First-principles data

Ta2Ni3Si (P6_3/mmc) by r²SCAN -> tantalum site moment 0.45 μ_B, nickel site moment 0.57 μ_B
LiTl3Mn2Cl9 (P-3m1) by r2SCAN+U -> manganese site moment 4.19 μ_B